First-principles data

compound	symmetry	functional	remark	electron band mass [m0]
MgTa₂Se₄	No. 58	MS2	-	0.54
Ag₂GeS₃	No. 14	DFT-r2SCAN	-	0.22
ordered Mg₀.₃₇₅Zn₀.₆₂₅O	No. 6	DFT-r2SCAN	-	0.27
B₅P₂AsSb₂	No. 5	DFT-r2SCAN	doubtful	0.29
Rb₂TeSe₂	No. 36	DFT-r2SCAN	doubtful	0.52
Cs₄CdFeF₈	No. 65	DFT-r2SCAN	-	0.55
W₄S₆TeSe	No. 6	BEEF-vdW	doubtful	0.60
SrGe2IBr5	Cm	DFT (LDA)	doubtful	0.51
K₂C₄N₄IBr	No. 12	DFT-PBEsol	-	1.52
Cs3Bi3S3TeSe2	Cm	DFT-HSE06	-	0.22
GeHfO₃	No. 160	DFT-HSE06	-	0.62
Rb₂CaZn₂S₄	No. 12	DFT-r2SCAN	-	0.30